Calculated properties

## orthorhombic ordered Ta0.75Nb0.25N (Pmm2, No. 25)
GGA-PBEsol results
mean atomic volume: 10.6 Å³/atom

## tetragonal ordered Ba0.5Sr0.5ZnSi0.75Ge0.25 (I4mm, No. 107)
r²SCAN results
mean atomic volume: 24.7 Å³/atom

## orthorhombic TiRuPdPt (Pmmm, No. 47)
BEEF-vdW results
mean atomic volume: 15.0 Å³/atom

## monoclinic MgSbS2I (C2/m, No. 12)
GGA-PBEsol results
mean atomic volume: 24.4 Å³/atom

## orthorhombic HfB (Cmcm, No. 63)
r²SCAN results
mean atomic volume: 12.9 Å³/atom

## cubic CaLaPt4 (F-43m, No. 216)
r²SCAN results
mean atomic volume: 19.3 Å³/atom

## Na4Be4AsP3 (I4mm)
r²SCAN results
mean atomic volume: 16.1 Å³/atom

## orthorhombic Bi2O2Te (Fmmm, No. 69)
GGA-PBEsol results
mean atomic volume: 19.9 Å³/atom

## tetragonal Ti3Fe2Zn (P4/mmm, No. 123)
GGA-PBEsol results
mean atomic volume: 13.2 Å³/atom

## hexagonal Pd2Ge
GGA-PBEsol results
mean atomic volume: 14.7 Å³/atom

## Sr2NiAuN (P4/mmm)
r²SCAN results
mean atomic volume: 20.7 Å³/atom

## tetragonal AgCu2VSe4 (P-42m, No. 111)
r²SCAN results
mean atomic volume: 24.0 Å³/atom